First-principles data

At the HSE06 on r2SCAN geometries level, an In atom (bonded to 5 O; 3.43 Å from the defect) at an O vacancy holding one H (charge -1; as H on metal; the missing O was bonded to 2 In and 1 Zn; nearest metals In at 1.6 Å, In at 1.8 Å, Zn at 2.2 Å, Zn at 2.6 Å and In at 3.4 Å) in amorphous InGaZnO4 of low density (5.24 g/cm³) (remark: such values missed their lab check, which had only other elements; a learned potential made the glass; metals trap two of the electrons, and in HSE06 such forms are almost never as stable as charge +1) shows an indium-115 quadrupolar coupling C_Q of 110 MHz.